Simulation summary

[HSE06 ΔSCF on r2SCAN+rVV10 geometries] bare monoclinic HfO2(-111), C atom (bonded to 3 H and Si; one of 3 alike) of intact adsorbed SiMe3(NMe2), coverage 0.76 per nm² (remark: not checked against measurements): ΔEB(C 1s) relative to C bound to one Si and 3 H in gaseous (CH3)3SiN(CH3)2 = 0.25 eV
[optB88-vdW//rev-vdW-DF2] the reaction WO2Cl2* → WO2Cl* + Cl* on Si-terminated tetragonal WSi2(112) precovered with 18.5 W per nm², 1.24 nm² cell (remark: the same calculation in rev-vdW-DF2 missed its lab check on clean surfaces' barriers; the surface itself rearranges; an adsorbed state may be short-lived; it may split as it lands; the layer is metastable): activation energy from the adsorbed reactant = 0.36 eV